Calculated properties

Calculations on tetragonal ordered Zn0.5Cd0.5O (#123) ((100) in-plane biaxial strain of +3.6%) with MACE-MPA-0 (machine-learned potential) (remark: without LO-TO splitting) yield a highest zone-center phonon of 387 cm⁻¹.

Calculations on cubic Co1 Mn1 Ni2 (#216) with SevenNet-l3i5 (machine-learned potential) (remark: without LO-TO splitting) yield a highest zone-center phonon of 229 cm⁻¹.